rev-vdW-DF2 gives CrSSe (space group P3m1) a unit cell dimension a of 3.382 angstrom, a c lattice constant of 5.563 angstrom, a density of 4.913 g/cm3, an average nearest-neighbor distance ⟨dNN⟩ of 2.378 angstrom, a minimum distance from Se to its nearest neighbors of 2.503 angstrom and a longest center-to-vertex distance in the Se coordination polyhedron of 2.503 angstrom.
PBE gives Ta₂ScLuO₈ (space group P2) (under uniaxial strain of +1.5% in the [001] direction) a unit cell dimension a of 4.906 angstrom, a unit-cell parameter b of 5.776 angstrom, a c lattice constant of 5.294 angstrom, a density of 7.865 g/cm3, an average nearest-neighbor distance ⟨dNN⟩ of 1.983 angstrom and a minimum distance from Lu to its nearest neighbors of 2.189 angstrom.